Compound & Symmetry & Case & Functional & Remark & Result \\
\hline
NiAg7 & Fm-3m & - & r²SCAN & doubtful & electronic DOS in a window of about ±0.4 eV centered on the Fermi energy 0.342 states/eV per atom \\
NaLi$_{3}$Ca$_{4}$Tl$_{4}$Sn$_{4}$ & P$\bar{4}$3m & - & sX-LDA & doubtful: it includes the strain energy of another functional's geometry & mixing enthalpy with respect to F$\bar{4}$3m NaCaTlSn and F$\bar{4}$3m LiCaTlSn 0.232 meV per atom \\
Hf$_{2}$ZnC & P6$_{3}$/mmc & (10$\bar{1}$0) surface, 14.0 Å film & HSE06 & - & theoretical bandgap 0.00 eV \\
MnNi$_{3}$Ga & C2/c & (110) surface, 7.8 Å film & PBEsol & - & mean NN distance 2.393 angstrom; height difference between the highest and lowest nuclei in the film 6.945 angstrom; minimum atomic pair distance r$_{min}$ 2.251 angstrom \\
BaCaMg & C2/m & $\mathrm{Pb_{Mg}}$, 1 in 12 & r²SCAN+SOC & doubtful: the average over energy may be far from the value at the Fermi level itself, and can even change the other way & electronic DOS in a window of about ±0.4 eV centered on the Fermi energy 1.126 states/eV per atom \\
V$_{3}$CrSe$_{8}$ & R$\bar{3}$m & two-dimensional (2D) nanosheet, 2 layers & rVV10 & - & workfunction 5.34 eV \\
HgTeSe$_{2}$ & - & two-dimensional (2D) nanosheet & HSE12 & - & E$_{vac}$ − E$_{VBM}$ 6.07 eV \\
Cu2C3S3 & P-1 & - & PBEsol & - & electronic DOS in a window of about ±0.4 eV centered on the Fermi energy 0.215 states/eV per atom; G$_{H}$ 24.05 GPa; VRH Young's modulus 63.71 GPa; Poisson's ratio from the Hill-averaged bulk and shear moduli 0.325 \\
TiIrO$_{4}$ & I4$_{1}$md & - & BLYP & - & mean atomic volume 11.2 Å³/atom \\
NaCaClBr$_{2}$ & Cmcm & (100) surface, 6.2 Å film & HSE06 & - & surface energy 0.30 J/m2 \\
Ti$_{2}$Te & I4/mmm & (001) surface, 13.1 Å film & HSE06 & - & electronic DOS in a window of about ±0.2 eV centered on the Fermi energy 0.717 states/eV per atom \\
hafnium germanate & I4$_{1}$/a & - & HSE03 & - & theoretical widest band gap in the vicinity of the Fermi level 5.950 eV; theoretical energy gap between occupied and unoccupied states 5.950 eV \\
Rb$_{3}$KAu$_{2}$Sb$_{2}$ & Pm & neutral $\mathrm{v_{Rb}}$ (site 3 of 3), 32-atom cell & HSE06 & doubtful: the k-mesh, or the interpolation on it, may be too coarse & theoretical widest band gap in the vicinity of the Fermi level 1.350 eV \\
FeAl$_{6}$ & Cmcm & $\mathrm{Zr_{Al}}$ (site 2 of 3), 1 in 24 & PBEsol & - & ΔE$_{sub}$ -0.37 eV \\
Sr$_{2}$PdIn$_{2}$ & - & slab cut parallel to the (001) plane, about 11 Å thick (on the ordered crystal's own axes) & HSE06 & - & theoretical bandgap 0.00 eV \\
V$_{2}$MoCr & Fm$\bar{3}$m & neutral $\mathrm{Va_{V}}$, 32-atom cell, from the pure elements & r²SCAN & - & E$_{form}$ 3.70 eV \\
CaY$_{2}$Zn$_{2}$ & P4/mbm & (101) surface, 11.8 Å film & PET-OMAD-S (machine-learned potential) & - & surface energy 0.92 J/m2 \\
LiBaP & P6$_{3}$/mmc & (11$\bar{2}$0) surface, 6.7 Å film & HSE06 & - & surface energy 0.82 J/m2 \\
CsVSe$_{3}$ & C222$_{1}$ & (110) surface, 19.4 Å film & HSE06 & - & workfunction 4.02 eV \\
Ni$_{3}$AgAl$_{4}$ & R3m & - & SevenNet-0 (machine-learned potential) & - & G$_{H}$ 28.07 GPa; VRH Young's modulus 77.37 GPa; C11 163.3 GPa; C12 98.34 GPa; C13 80.27 GPa; C33 126.3 GPa \\
Ba2Sr3Pd & Immm & - & r²SCAN+SOC & doubtful: it includes the strain energy of another functional's geometry & ΔE$_{f}$ -0.23 eV/atom \\
MgHg4STe4 & Imm2 & (100) surface, 9.1 Å film & HSE06 & - & theoretical direct band gap 1.160 eV \\
pinchite (Hg$_{5}$O$_{4}$Cl$_{2}$) & - & neutral $\mathrm{v_{Hg}}$ (site 1 of 3), 44-atom cell & LDA & - & total spin moment per cell 0.000 Bohr magnetons; maximum spin magnetic moment on a single atom 0.000 Bohr magnetons \\
Mg$_{3}$Y$_{3}$AgCuZn & P3 & $\mathrm{In_{Zn}}$, 1 in 6 & HSE03 & - & electronic DOS in a window of about ±0.4 eV centered on the Fermi energy 0.715 states/eV per atom \\